Cd2MnS3 (P63mc), on the lattice of Cd2ZnS3 / hybrid DFT (HSE06) / net moment 0.8 μB/atom